First-principles data

Calculations on Na2MnGe2Se6 in I4/mcm with rVV10 yield a calculated direct gap Eg^dir of 0.85 eV.